First-principles data

## Cs3ScBi2 (Ibam)
r2SCAN+rVV10 results
quadrupole coupling size (Bi): 142 MHz
highest NQR line (Bi): 23.4 MHz

## rhombohedral SrNiF<sub>6</sub> (R-3)
r2SCAN+U results
quadrupole coupling size (Ni): 1.04 MHz
highest NQR line (Ni): 0.519 MHz
field gradient Vzz (F): 21.6 ×10²¹ V/m²
field gradient's asymmetry (F): 0.10

## tetragonal RbKCaCl<sub>4</sub> (I4mm)
r2SCAN+rVV10 results
quadrupole coupling size (K): 1.54 MHz
highest NQR line (K): 0.771 MHz
field gradient Vzz (Ca): -0.47 ×10²¹ V/m²
field gradient's asymmetry (Ca): 0.00
quadrupole coupling size (Ca): 0.467 MHz
highest NQR line (Ca): 0.100 MHz

## orthorhombic NiPt<sub>6</sub>Cu<sub>2</sub> (Fmmm)
r2SCAN results
quadrupole coupling size (Cu): 3.49 MHz
highest NQR line (Cu): 1.87 MHz

## rhombohedral CaRuO<sub>3</sub> (R-3)
r2SCAN results
quadrupole coupling size (Ru): 194 MHz
highest NQR line (Ru): 58.2 MHz
field gradient Vzz (O): -5.20 ×10²¹ V/m²
field gradient's asymmetry (O): 0.82
quadrupole coupling size (O): 3.22 MHz
highest NQR line (O): 0.877 MHz

## NbMnP (P-62m)
r2SCAN results
quadrupole coupling size (Mn): 6.51 MHz
highest NQR line (Mn): 1.86 MHz

## monoclinic Na<sub>2</sub>Mg<sub>2</sub>(C<sub>2</sub>O<sub>4</sub>)<sub>3</sub>·2H<sub>2</sub>O (P2<sub>1</sub>/c)
r2SCAN+rVV10 results
quadrupole coupling size (Mg): 5.60 MHz
highest NQR line (Mg): 1.64 MHz

## orthorhombic SmCoGe (Pnma)
r2SCAN results
quadrupole coupling size (Ge): 13.4 MHz
highest NQR line (Ge): 2.18 MHz

## orthorhombic KGaCl<sub>4</sub> (Pnna)
r2SCAN+rVV10 results
quadrupole coupling size (Ga): 5.77 MHz
highest NQR line (Ga): 3.00 MHz

## tetragonal CaCu<sub>5</sub>In (I-4m2)
r2SCAN results
quadrupole coupling size (In): 58.6 MHz
highest NQR line (In): 9.77 MHz

## tetragonal Ce<sub>2</sub>MgCu<sub>2</sub> (P4/mbm)
r2SCAN results
quadrupole coupling size (Cu): 28.1 MHz
highest NQR line (Cu): 14.5 MHz

## CuMnAu2O6 (C2/c)
r2SCAN+U results
quadrupole coupling size (Mn): 11.6 MHz
highest NQR line (Mn): 3.21 MHz

## C14 Nb<sub>2</sub>Co<sub>3</sub>Si
r2SCAN results
quadrupole coupling size (Co): 15.9 MHz
highest NQR line (Co): 3.17 MHz
field gradient Vzz (Si): -1.75 ×10²¹ V/m²
field gradient's asymmetry (Si): 0.00

## monoclinic Sc<sub>4</sub>GeSe<sub>2</sub>S (P2/m)
r2SCAN results
quadrupole coupling size (S): 1.18 MHz
highest NQR line (S): 0.592 MHz

## orthorhombic NiRuIr (Imm2)
r2SCAN results
quadrupole coupling size (Ru): 23.3 MHz
highest NQR line (Ru): 6.62 MHz

## C5H8N4OS (P21/c)
r2SCAN+rVV10 results
quadrupole coupling size (S): 29.2 MHz
highest NQR line (S): 16.2 MHz

## monoclinic BiMnSe<sub>2</sub>I (C2/m)
r2SCAN+rVV10 results
quadrupole coupling size (I): 297 MHz
highest NQR line (I): 89.1 MHz

## orthorhombic CuNbS<sub>3</sub> (Pnma)
r2SCAN results
quadrupole coupling size (Nb): 29.0 MHz
highest NQR line (Nb): 4.78 MHz

## tetragonal CaRuO<sub>4</sub> (I4<sub>1</sub>/amd)
r2SCAN results
quadrupole coupling size (Ru): 64.1 MHz
highest NQR line (Ru): 19.2 MHz
field gradient Vzz (O): 9.48 ×10²¹ V/m²
field gradient's asymmetry (O): 0.01
quadrupole coupling size (O): 5.87 MHz
highest NQR line (O): 1.76 MHz

## monoclinic Ca<sub>8</sub>CuIn<sub>2</sub> (C2/m)
r2SCAN results
quadrupole coupling size (In): 153 MHz
highest NQR line (In): 25.1 MHz

## SrGdCoO4 (I4mm)
r2SCAN+U results
quadrupole coupling size (Gd): 424 MHz
highest NQR line (Gd): 212 MHz
field gradient Vzz (Co): -0.95 ×10²¹ V/m²
field gradient's asymmetry (Co): 0.19
quadrupole coupling size (Co): 9.66 MHz
highest NQR line (Co): 2.06 MHz

## orthorhombic Cs<sub>2</sub>Ni<sub>3</sub>S<sub>4</sub> (Fmmm)
r2SCAN results
quadrupole coupling size (S): 3.30 MHz
highest NQR line (S): 1.66 MHz

## monoclinic Li<sub>3</sub>CoMnO<sub>5</sub> (C2/m)
r2SCAN+U results
quadrupole coupling size (Mn): 28.2 MHz
highest NQR line (Mn): 8.18 MHz

## orthorhombic CuGaSeS (I2<sub>1</sub>2<sub>1</sub>2<sub>1</sub>)
r2SCAN results
quadrupole coupling size (S): 13.0 MHz
highest NQR line (S): 7.04 MHz

## monoclinic NbTcS<sub>4</sub> (Pm)
r2SCAN+rVV10 results
quadrupole coupling size (Tc): 33.3 MHz
highest NQR line (Tc): 5.53 MHz

## orthorhombic SrPtAl<sub>2</sub> (Cmcm)
r2SCAN results
quadrupole coupling size (Al): 11.5 MHz
highest NQR line (Al): 3.45 MHz

## SrPdCu (Imma)
r2SCAN results
quadrupole coupling size (Pd): 199 MHz
highest NQR line (Pd): 58.8 MHz
field gradient Vzz (Cu): -5.32 ×10²¹ V/m²
field gradient's asymmetry (Cu): 0.54
quadrupole coupling size (Cu): 28.3 MHz
highest NQR line (Cu): 14.8 MHz

## rhombohedral MgNi<sub>6</sub>In<sub>8</sub> (R-3)
r2SCAN results
quadrupole coupling size (Ni): 2.32 MHz
highest NQR line (Ni): 1.28 MHz

## tetragonal LaMnNiSi<sub>2</sub> (I-4m2)
r2SCAN results
quadrupole coupling size (Mn): 1.16 MHz
highest NQR line (Mn): 0.349 MHz
field gradient Vzz (Ni): 0.40 ×10²¹ V/m²
field gradient's asymmetry (Ni): 0.00
quadrupole coupling size (Ni): 1.57 MHz
highest NQR line (Ni): 0.784 MHz

## monoclinic BaGd<sub>2</sub>Si<sub>3</sub>O<sub>10</sub> (P2<sub>1</sub>/m)
r2SCAN results
quadrupole coupling size (Gd): 367 MHz
highest NQR line (Gd): 194 MHz

## monoclinic Ba<sub>2</sub>RuO<sub>5</sub>(OH) (Cm)
r2SCAN results
quadrupole coupling size (Ru): 125 MHz
highest NQR line (Ru): 34.3 MHz
field gradient Vzz (H): 4.19 ×10²¹ V/m²
field gradient's asymmetry (H): 0.02
quadrupole coupling size (H): 0.290 MHz
highest NQR line (H): 0.218 MHz

## orthorhombic Ba<sub>2</sub>InGeSe<sub>5</sub> (Cmc2<sub>1</sub>)
r2SCAN+rVV10 results
quadrupole coupling size (Ge): 43.1 MHz
highest NQR line (Ge): 7.18 MHz